When Mn2Fe4Al2C in P4/mmm is calculated with DFT (r2SCAN), the theoretical density is 6.18 g/cc. When SrLaAgTeSe2 in Cmcm, #63 is calculated with r2SCAN+rVV10, the formation energy from the elements is -1.67 eV/atom.